Calculated properties

Task: estimate the r²SCAN result for orthorhombic Cu2BaS2.
Answer: magnetization M 0.00 μB/atom